Computed values

the aqueous cleavage of the Ge-Ge bond of Ge(OGeH3)(GeH3)2-GeH3 (a cluster model of germanium under its native oxide) by HF2⁻ (3 further explicit waters, etchant at 1 mol/L, an alternative to the lowest path found, associative path) was studied in ωB97M-V/C-PCM//B3LYP-D4 (remark: this method missed its lab check; rough, as a constrained structure stands in for a saddle; ωB97M-V's barriers for Ge and SiGe are far above those from measured etch rates), where its Δ‡G at 25 °C (greatest increase from the reactants or any preceding local minimum) equals 138.3 kJ mol⁻¹.
Within B3LYP-D4/C-PCM, the sixth transition state in the aqueous cleavage of the Si-N bond of SiF2-NH in the ring SiF2NH(SiH2NH)2 (a cluster model of silicon nitride) by water (helped by H3PO4) (3 further explicit waters, etchant at 1 mol/L, associative path; at this point: H transfer) is found to have an internuclear distance of the scissile Si–N bond to the leaving group of 1.793 Å and an imaginary frequency magnitude of 965 cm⁻¹.
Within rev-vdW-DF2//r2SCAN+rVV10, the reaction CdI* + F* → Cd vacancy + CdFI(g) at a top Cd atom (originally bonded to 7 F) on (111) CdF₂ surface (periodic surface cell, 1.50 nm² in area) (remark: not checked against measurements) is found to have an energy to desorb the etch product of 3.76 eV.
Within r2SCAN on r2SCAN+rVV10 geometries, a surface Ti atom (bonded to 8 Si, and to F of the adsorbate; 0.1 Å above the adsorbate-free surface's top heavy atom) beside reacted SiMe3F (split into C3H9Si (on Si and Ti) and F (on Ti)) on clean (001)-oriented C54 TiSi₂ surface (coverage = 0.64/nm2) (remark: the thin slab distorts; the surface is metastable, as it has a lower form; other products may be lower) is found to have an initial-state Bader charge of Ti (no core hole) of 1.50 e and a final-state Bader charge of Ti, including the core-hole charge of 1.08 e.